Calculated properties

* Ag in place of one Mo atom 4.6 Å below the Mo(100) surface: rev-vdW-DF2 z(Ag) − z(top atoms of clean surface) -4.60 angstrom, Ag off-centering distance 0.01 angstrom, shortest d(Ag–Mo) 2.78 angstrom, Bader charge of the silver atom -0.61 e, Δr_max (host atoms) 0.07 angstrom